First-principles data

crystal & space group & system & functional & electron affinity χ [eV] \\
\hline
monoclinic Pb3SI3Br (001) & P2_1/m, monoclinic & terminated by I over Br, from the bulk band edges & hybrid DFT (HSE06) & 3.6 \\
monoclinic SrVHTeO6 (001) & P2_1/c, monoclinic & terminated by O over O and Sr, from the bulk band edges & hybrid DFT (HSE06) & 3.0 \\